tetragonal Sr2Fe2OS2Cl2 in I4/mmm, tetragonal; HSE06 hybrid DFT (remark: without LO-TO splitting); highest-frequency Γ mode without LO–TO splitting: 348 cm-1
monoclinic CoCu2 in C2/m, monoclinic; PET-OMat-S (machine-learned potential) (remark: without LO-TO splitting); highest-frequency Γ mode without LO–TO splitting: 266 cm-1
Rb4ClBr3 in Pm-3m, +2.4% uniaxial strain along [110], other dimensions held; r2SCAN meta-GGA (remark: without LO-TO splitting); highest-frequency Γ mode without LO–TO splitting: 99 cm-1
RaCaSe2 in R-3m; PET-MAD-S 1.6 (machine-learned potential) (remark: without LO-TO splitting); highest-frequency Γ mode without LO–TO splitting: 216 cm-1
trigonal Ti2N in P-3m1, trigonal, +3.6% shear, axes [11-20] and [1-100]; HSE06 hybrid DFT (remark: without LO-TO splitting); highest-frequency Γ mode without LO–TO splitting: 622 cm-1
L12 Mn3Ge; DFT (PBEsol) (remark: without LO-TO splitting); highest-frequency Γ mode without LO–TO splitting: 306 cm-1
rhombohedral KMg4P3 in R-3m, rhombohedral; PET-MAD-S 1.6 (machine-learned potential) (remark: without LO-TO splitting); highest-frequency Γ mode without LO–TO splitting: 400 cm-1
SrMgO4 in C2; r2SCAN meta-GGA (remark: without LO-TO splitting); highest-frequency Γ mode without LO–TO splitting: 875 cm-1
rhombohedral ordered Mg0.5Hg0.5O in R-3m, rhombohedral; MACE-MPA-0 (machine-learned potential) (remark: without LO-TO splitting); highest-frequency Γ mode without LO–TO splitting: 643 cm-1
cubic TiMo2V in F-43m, cubic; DFT (PBEsol) (remark: without LO-TO splitting); highest-frequency Γ mode without LO–TO splitting: 283 cm-1
tetragonal HfTiNbAu in P4mm, tetragonal; DFT (PBEsol) (remark: without LO-TO splitting); highest-frequency Γ mode without LO–TO splitting: 244 cm-1
AgHS in Aem2, +1.5% biaxial strain in the (100) plane; r2SCAN+D3(BJ) (remark: without LO-TO splitting); highest-frequency Γ mode without LO–TO splitting: 2435 cm-1
tetragonal ZrAgAu in I4mm, tetragonal, in the TiAgAu lattice; HSE06 hybrid DFT (remark: without LO-TO splitting); highest-frequency Γ mode without LO–TO splitting: 225 cm-1
tetragonal AuAlI4 in I-4, tetragonal; r2SCAN meta-GGA (remark: without LO-TO splitting); highest-frequency Γ mode without LO–TO splitting: 324 cm-1
rhombohedral Cu2TeBr6 in R-3, rhombohedral, -1.2% [1-100] uniaxial strain; r2SCAN+D3(BJ) (remark: without LO-TO splitting); highest-frequency Γ mode without LO–TO splitting: 209 cm-1
TiAu5 in Cmmm; SevenNet-l3i5 (machine-learned potential) (remark: doubtful: it relaxed to a cell whose proportions differ from the given one's by over 8%; without LO-TO splitting); highest-frequency Γ mode without LO–TO splitting: 174 cm-1
monoclinic Ag2CO3; HSE06 hybrid DFT (remark: without LO-TO splitting); highest-frequency Γ mode without LO–TO splitting: 1560 cm-1
Ti2Co in I4/mcm; HSE06 hybrid DFT (remark: without LO-TO splitting); highest-frequency Γ mode without LO–TO splitting: 295 cm-1
orthorhombic Zr3CuAu5Al3 in Imm2, orthorhombic; r2SCAN meta-GGA (remark: without LO-TO splitting); highest-frequency Γ mode without LO–TO splitting: 263 cm-1
monoclinic Ga2Ge2O7 in C2/m, monoclinic; SevenNet-l3i5 (machine-learned potential) (remark: without LO-TO splitting); highest-frequency Γ mode without LO–TO splitting: 994 cm-1
hexagonal LaPdSi in P-6m2, hexagonal, +2.4% [1-100] uniaxial strain; PET-MAD-S 1.6 (machine-learned potential) (remark: without LO-TO splitting); highest-frequency Γ mode without LO–TO splitting: 270 cm-1
AuHg2AlS4 in I-42m, on the lattice of AgHg2AlS4; PET-OMat-S+D3(BJ) (machine-learned potential) (remark: without LO-TO splitting); highest-frequency Γ mode without LO–TO splitting: 417 cm-1
tetragonal BeHgGeTe4 in I-4, tetragonal; HISS (remark: without LO-TO splitting); highest-frequency Γ mode without LO–TO splitting: 455 cm-1
orthorhombic MgGa2GeN4 in Pmm2, orthorhombic; DFT-LDA (remark: without LO-TO splitting); highest-frequency Γ mode without LO–TO splitting: 775 cm-1
tetragonal Y3Ru2Ni in P4/mmm, tetragonal; DFT (PBEsol) (remark: without LO-TO splitting); highest-frequency Γ mode without LO–TO splitting: 224 cm-1
tetragonal Mg3Pt2Au in P4/mmm, tetragonal, +0.75% isotropic strain within the (110) plane; r2SCAN meta-GGA (remark: without LO-TO splitting); highest-frequency Γ mode without LO–TO splitting: 313 cm-1
tetragonal Au3AsTe4 in I-42m, tetragonal; PET-OMat-S (machine-learned potential) (remark: without LO-TO splitting); highest-frequency Γ mode without LO–TO splitting: 149 cm-1
In2Sb2SeSTe4 in P2/m; rVV10 (remark: without LO-TO splitting); highest-frequency Γ mode without LO–TO splitting: 171 cm-1
hexagonal CaScGa in P63/mmc, hexagonal; DFT (PBEsol) (remark: without LO-TO splitting); highest-frequency Γ mode without LO–TO splitting: 265 cm-1
monoclinic SnPtS2Te2 in P2/m, monoclinic, uniaxially strained by -3.6% along [100], zero transverse strain; rVV10 (remark: doubtful: it relaxed to a cell whose proportions differ from the given one's by over 8%; without LO-TO splitting); highest-frequency Γ mode without LO–TO splitting: 276 cm-1
Ag2HgGeTe4 in I-42m, on the lattice of Ag2HgSnTe4; r2SCAN meta-GGA (remark: without LO-TO splitting); highest-frequency Γ mode without LO–TO splitting: 205 cm-1
Te2Se in P63mc, +3% uniaxial strain along [1-100]; HSE06+D3 (remark: without LO-TO splitting); highest-frequency Γ mode without LO–TO splitting: 205 cm-1